DFT results

Zn2RbBO3Cl2 (R32, rhombohedral), Cd(Zn), 7.14% Cd by HSE => a 4.993 Å, c lattice constant 27.94 Å, mean distance between the dopant and its 3 nearest neighbours 2.161 Å, relative change in volume per atom 1.080 %